[r²SCAN with semicore states] InGaZnO4 (amorphous, low density, 4.75 g/cm³), O atom (bonded to 1 In, 1 Ga and 1 Zn at 1.86 to 2.08 Å), quenched structure 8, no defects (remark: such values missed their lab check; a learned potential made the glass): ¹⁷O NMR quadrupolar coupling parameter C_Q = 6.10 MHz
[PBEsol ΔSCF on r²SCAN+rVV10 geometries] β-Si3N4(0001) with 6.0 NH2 and 6.0 NH per nm², surface N atom (bonded to H and Si, and to Sn of the adsorbate; accepting an H bond from N, donating an H bond to N; level with the adsorbate-free surface's top heavy atom) beside the adsorbed product of the step N-H* + Sn(NMe2)4 → N-Sn(NMe2)3* + HNMe2, coverage 0.67 per nm² (remark: its lab check passed, but had no case like this; the product may have lower forms): N 1s binding energy (referenced to the vacuum level of the adsorbate-free surface, calibrated to one measured line) = 401.27 eV, XPS chemical shift of N 1s from the substrate component = 0.72 eV
[rev-vdW-DF2//r²SCAN+rVV10] 2×1-reconstructed Si(001), otherwise H-terminated, reaction GeH3CH3(g) → GeH2CH3* + H* (dissociative adsorption) at the two atoms of one dimer (bare Si and bare Si), lateral cell area of 2.36 nm² (remark: r2SCAN+rVV10 missed its lab check on barriers): activation energy from the adsorbed state = 0.32 eV, E_TS − E(separated reactants) = -0.16 eV, reverse barrier = 2.20 eV
[HSE06 on r²SCAN geometries] amorphous In-Ga-Zn oxide (In:Ga:Zn = 1:2:1), O atom (neighbours Ga at 1.88 Å (which has 4 O), Ga at 1.94 Å (4 O), In at 2.16 Å (5 O), Zn at 2.29 Å (4 O); 2.33 Å from the defect) at an O vacancy (charge +2; the missing O was bonded to 2 Ga and 1 Zn; nearest metals Zn at 2.2 Å, Ga at 2.3 Å, Ga at 2.3 Å, Ga at 3.0 Å and Ga at 3.2 Å) (remark: such values missed their lab check; a learned potential made the glass): ¹⁷O NMR quadrupolar coupling parameter C_Q = -3.76 MHz, quadrupolar asymmetry parameter η_Q = 0.53
[PW6B95-D3(BJ)//ωB97X-D3(BJ)] the reactant complex of the gas-phase reaction MoCl5 + cyclo[OSiH2OSiH2] → Mo(OSiH2OSiH2Cl)Cl4, doublet; second reactant: a molecular model of a siloxane ring of two Si; surface modeled: silica (remark: not checked against measurements): 298 K enthalpy referenced to the isolated reactants = -84.4 kJ mol⁻¹
[rev-vdW-DF2] CN overlayer on θ-CuAl2(001) with Al termination, lateral cell area: 1.46 nm² (remark: not checked against measurements; the surface itself rearranges): average formation energy ΔE_form per adsorbed species at 4.1 adsorbates/nm², with gaseous CH4, NH3 and H2 as references = 2.20 eV, average formation energy ΔE_form per adsorbed species at 6.8 adsorbates/nm², with gaseous CH4, NH3 and H2 as references = 2.27 eV
[RPBE//rev-vdW-DF2] Rh2Si (Pnma), (111) slab, outer planes as cut: Si/Rh/Rh/Rh at depths of 0.0/0.6/0.8/1.0 Å, axes: 5.5 × 3.9 × 7.4 Å (remark: not checked against measurements): surface energy per unit area (at mid-range chemical potentials) = 2.13 J m⁻²
[harmonic transition-state theory on optB88-vdW//rev-vdW-DF2] reaction Ru(cyclo[C(C(CH3)2)CHCHC(CH3)CHCH])(chd)* → Ru(chd)* + cyclo[C(C(CH3)2)CHCHC(CH3)CHCH]* on Ru(0001), chd: 1,3-cyclohexadiene (remark: the same calculation in rev-vdW-DF2 missed its lab check on barriers; the path may not begin at the reactant's pose; no saddle was found on the path): log10 of the reverse rate constant in s⁻¹ at 300 °C, per site at unit coverages = 4.3
[PBEsol on rescaled r²SCAN geometries] TaN (P-6m2), H trapped at a vacancy of Ta, H next to 2 Ta and 4 N, including the vacancy's formation, H taken from H2 gas, removed Ta referred to the pure element (remark: not checked against measurements): solution energy without ZPE correction = 3.29 eV, ΔE_sol (with r2SCAN ZPE correction) = 3.43 eV
[r²SCAN+rVV10] CO2 on an initially clean (100) surface of Si0.5Ge0.5 with tilted (buckled) dimers in a p(2×2) arrangement, adsorbed as the whole molecule, 0.82 per square nanometre (remark: one random arrangement of the alloy): substrate deformation energy E_def,sub = 0.52 eV, ΔE_def of the adsorbate = 3.33 eV, interaction energy of the strained adsorbate and surface in the distortion/interaction analysis = -4.61 eV, nonlocal correlation contribution to the adsorption energy (dispersion) = -0.14 eV, zero-point vibrational energy difference upon adsorption = 0.01 eV, highest-frequency harmonic mode of the adsorbate = 1829 cm^-1
[DFT (r2SCAN)] 4H-SiC (P63mc) doped with arsenic to 3.0×10²¹ cm⁻³ (6.25% of the silicon sites), charge-neutral periodic doping, quasicubic site bonded to 4 carbon atoms, cell fixed to the undoped r2SCAN lattice, dopant site symmetry 3m, no spin-orbit interaction (remark: not checked against measurements; another form is close in energy, and other methods may prefer it): doped-to-undoped band velocity ratio at the Fermi surface, corrected for supercell band folding = 0.98, band-unfolding weight on the Fermi surface = 85 %, As character of the band at the Fermi surface = 18 %, pre-doping band weight on the replaced atom at E_F = 4.5 %
[DFT (r2SCAN)] amorphous phase of In-Ga-Zn-O with 1:3:2 cation stoichiometry, Zn atom (bonded to 4 O; 2.70 Å from the defect) at interstitial H (charge -1; as a hydroxyl; nearest metals Ga at 2.4 Å, Ga at 2.5 Å, Zn at 2.6 Å, Zn at 2.7 Å and In at 2.8 Å) (remark: not checked against measurements; a learned potential made the glass; metals trap two of the electrons, and in HSE06 such forms are almost never as stable as charge +1; without the cell's charged background, about 0.2 eV higher per unit of positive charge; with the core hole its sign may differ): initial-state ΔBE(Zn 1s) vs. the Zn mean in the defect-free film = 0.32 eV, ΔE_B(Zn 1s, initial state) with respect to the same site in the defect-free cell = 0.77 eV
[RPBE//rev-vdW-DF2] SiH3Br(a) → SiH2Br(a) + H(a) on the Mo(111) facet (remark: it probably has a faster way to split): intrinsic activation energy of the surface step, from the adsorbed reactant = 0.03 eV, E_TS − E(gas-phase reactant) = -1.24 eV
[DFT (PBEsol)] (10-11) twin boundary in corundum Al2O3 (remark: not checked against measurements; a lower structure may exist; the cut leaves faces that lie above the crystal's plain ones): work of separation of the interface = 3.74 J m⁻²
[r²SCAN+rVV10] hydroxylated monoclinic ZrO2(-111) with 4.5 bridging OH nm⁻², reaction HfCpCl3 → Hf(C5H5)Cl2* + Cl* (HfCpCl3 = trichloro(cyclopentadienyl)hafnium), slab cell with a surface area of 1.33 nm² (remark: this method missed its lab check on barriers): energy of the transition state with respect to the separated reactants = -2.16 eV
[binary-encounter-Bethe (BEB) theory on Hartree-Fock orbitals with an ωB97M-V threshold] gaseous SiCl(SH), name: chloro(sulfanyl)silicon (remark: not checked against measurements): maximum total electron-impact ionization cross section = 10.4 Å², electron kinetic energy at the ionisation cross-section peak (E_peak) = 62 eV
[scalar-relativistic r²SCAN] pair of neutral N and Sc atoms in vacuum, lowest electronic state found, interaction energy divided by the bare nuclear Coulomb repulsion (remark: not checked against measurements): V(r)/[Z₁Z₂e²/(4πε₀r)] at a separation of 0.1 Å = 0.509, V(r)/[Z₁Z₂e²/(4πε₀r)] at a separation of 0.125 Å = 0.446, V(r)/[Z₁Z₂e²/(4πε₀r)] at a separation of 0.15 Å = 0.395, V(r)/[Z₁Z₂e²/(4πε₀r)] at a separation of 0.2 Å = 0.309, V(r)/[Z₁Z₂e²/(4πε₀r)] at a separation of 0.25 Å = 0.242, V(r)/[Z₁Z₂e²/(4πε₀r)] at a separation of 0.3 Å = 0.192
[rev-vdW-DF2] CHNH2 on the Mo/Si-terminated (110) surface of tetragonal MoSi2: nearest surface Si distance from adsorbate C = 1.97 Å, nearest surface Mo distance from adsorbate N = 2.26 Å, intra-adsorbate C–H bond length = 1.11 Å, intra-adsorbate C–N bond length = 1.49 Å, intra-adsorbate N–H bond length = 1.03 Å
[r²SCAN+rVV10] α-cristobalite SiO2(101) slab with single (Q3) silanols at a coverage of 4.9 nm⁻², Al atom (bonded to Cl, and to O of the surface) of intact adsorbed AlCl, θ = 0.61 nm⁻² (remark: at best metastable, as a reacted form is lower): bonded Al–Cl distance = 2.22 Å, distance from adsorbate Al to the bonded surface O atom = 2.09 Å, height relative to the topmost heavy atom of the surface before adsorption = 1.3 Å
[RPBE on rescaled r²SCAN geometries] Cu (Fm-3m), one nitrogen atom captured by a single vacancy (remark: not checked against measurements): log10 of the vacancy-to-host-atom ratio at which half of the nitrogen is trapped at 100 °C = -5.0, log10 of the vacancy-to-host-atom ratio at which half of the nitrogen is trapped at 400 °C = -3.2, log10 of the vacancy-to-host-atom ratio at which half of the nitrogen is trapped at 800 °C = -2.3
[a collision-limit estimate on PBE0-D3(BJ)] the gas-phase reaction MgCl → Mg + Cl (remark: not checked against measurements): common logarithm of an upper bound on the high-pressure-limit rate constant in s⁻¹ at 200 °C = -21.4, common logarithm of an upper bound on the high-pressure-limit rate constant in s⁻¹ at 300 °C = -15.2, common logarithm of an upper bound on the high-pressure-limit rate constant in s⁻¹ at 400 °C = -10.8
[r²SCAN + T-matrix and Boltzmann transport] 4H-SiC, antimony-for-carbon substitution (Sb(C)), 4H structure, h site of the C sublattice, defect charge +1, scattering by free carriers omitted, mean over directions (remark: this method missed its lab check on dopants that give free carriers; the defect's scattering is probably a little low): n_defect for a 10% reduction in κ_L at 300 K = 1.1e+18 cm⁻³, n_defect for a 50% reduction in κ_L at 300 K = 3.6e+19 cm⁻³
[rev-vdW-DF2] C2H2 adsorbed on the clean NiAl(110) surface, adsorbed as the whole molecule, 1.08 per square nanometre: minimum C-Al distance between adsorbate C and surface Al = 2.02 Å
[ωB97X-D3(BJ)] gaseous Sn(NH2)⁺, singlet, cation of: amidotin: r(Sn-N) = 1.953 Å
[PBEsol + Boltzmann transport with a constant relaxation time] La2RhIn8 (P4/mmm), crystal structure from r2SCAN (remark: the same calculation in r2SCAN missed its lab check on Hall coefficients for a constant mean free path; so anisotropic that a polycrystal's value can lie far from the mean): ordinary low-field Hall coefficient R_H for B ∥ a at 295 K (negative for electrons) = -1.99 ×10⁻¹⁰ m³/C, weak-field ordinary Hall constant at 295 K for a c-axis field (positive if hole-like) = -4.70 ×10⁻¹⁰ m³/C, ordinary Hall effect (OHE) coefficient averaged over orientations at 295 K (weak field, negative for electrons) = -2.89 ×10⁻¹⁰ m³/C
[RPBE//r²SCAN+rVV10] initially unpassivated, dimerized germanium (100) in the buckled p(2×2) structure, after adsorbing 9.4 bromine atoms per nm², reaction 1/2 Br2(g) → Br(surface), A = 1.28 nm² per surface cell (remark: r2SCAN+rVV10 missed its lab check on metals; a rebuilt layer, which a real surface needn't reach): average ΔE of reaction over the coverage range from zero to the present coverage = -1.05 eV, average ΔE of reaction over the coverage range from 7.8 per nm² to the present coverage = -0.56 eV
[DFT (r2SCAN)] iridium interstitial in amorphous Si3N4, in charge state +1, mean value across supercells (remark: a learned potential made the glass): Q_Bader(Ir) at the saddle point of the migration path = -0.04 e, total magnetic moment at the transition state of migration = 0.5 μB, minimum Ir–neighbour separation at the saddle point of the migration path = 1.99 Å, host strain energy at the saddle point of the hop = 4.02 eV
[LDA on r²SCAN+rVV10 geometries] Y impurity replacing Hf at the 180° DW on (100) in the polar o-phase (Pca2_1) of HfO2, same tetragonal distortion in both domains, no polar-layer offset, q = -1, defect at nonpolar parent coordinates (0, 0, 0), 51 Å² of DW per defect, DW motion without O leaving its cation tetrahedron (remark: not checked against measurements; depends on the cell's width): intrinsic domain-wall motion barrier (no defect) for the same wall area = 0.316 eV
[ωB97M-V//ωB97X-D3(BJ)] the gas-phase dissociation SnF2(OH)⁻ → SnF(OH) + F⁻ (remark: not checked against measurements): energy of dissociation at 0 K = 3.09 eV
[binary-encounter-Bethe (BEB) theory on Hartree-Fock orbitals with an ωB97M-V threshold] gaseous SnH2Br2, name: dibromodihydridotin (remark: not checked against measurements): total cross section for ionization by electron impact at 100 eV = 11.5 Å², total cross section for ionization by electron impact at 200 eV = 8.47 Å², total cross section for ionization by electron impact at 500 eV = 4.68 Å², total cross section for ionization by electron impact at 1000 eV = 2.77 Å²
[RPBE ΔSCF on r²SCAN+rVV10 geometries] pristine Ir(111), O atom (in C4MoO4; bonded to C; O-C 1.14 Å; one of 2 alike) of reacted Mo(CO)6 (split into C4MoO4 (on Ir) and 2 × CO (on Ir)), θ = 0.98 nm⁻² (remark: not checked against measurements; other products may be lower): O 1s XPS chemical shift (work function of the adsorbate-free surface added) from O bound to C in gas-phase molybdenum hexacarbonyl = -2.28 eV
[CCSD(T)//PBE0-D3(BJ)] gas-phase reaction TaCp(CO)4 → TaCp(CO)3 + CO (remark: not checked against measurements; a ground state's spin is unsure): 298 K enthalpy of reaction = 201.6 kJ mol⁻¹